First-principles data

Im-3m Nb(100)/I4/mmm Hf3Te2(001) interface
functional: r2SCAN+rVV10
work of separation W_sep: 1.53 J m⁻²
shortest interatomic distance across the interface: 2.74 angstrom
contact potential difference Φ(Nb) − Φ(Hf3Te2): -0.39 eV

I4/mcm Ta2Si(101)/Pnma InSbS3(001) interface
functional: r2SCAN+rVV10
remark: this method failed a lab check: work of separation
work of separation W_sep: 2.22 J m⁻²

2D heterostructure SnSe2/SnS2
functional: r2SCAN+rVV10 with HSE06 band edges
remark: this method failed a lab check: barrier for holes
valence band offset (SnS2 relative to SnSe2): -0.870 eV

R-3m RbDyO2(0001) on top of P42/mnm TiO2(100)
functional: r2SCAN+rVV10 with HSE06 band edges
remark: 4f levels left out
valence band offset (RbDyO2 relative to TiO2): 2.33 eV
conduction band offset (RbDyO2 relative to TiO2): 3.99 eV

Fm-3m Li2O(111)/I4/mmm Bi2O2Se(112) interface
functional: r2SCAN+rVV10
work of separation W_sep: 0.85 J m⁻²
shortest interatomic distance across the interface: 1.81 angstrom
interfacial dipole: -1.17 eV

Ti3SiC2(0001)/4H-SiC(0001) contact with P replacing Si at the interface, 3.05×10¹⁴/cm²
functional: DFT (r2SCAN)
remark: carriers limit the shift; an idealized interface; this method failed its lab check on Si and Ge
change in n-type Schottky barrier height (doped − undoped): -0.60 eV

Pm-3m Pd3Sn(100)/I4/mmm SnF4(001) interface
functional: r2SCAN+rVV10
remark: this method failed a lab check: work of separation
work of separation W_sep: 0.60 J m⁻²

Fm-3m Au(111)/P63/mmc Li3As(0001) interface
functional: r2SCAN+rVV10
shortest interatomic distance across the interface: 2.49 angstrom
interfacial dipole: 2.59 eV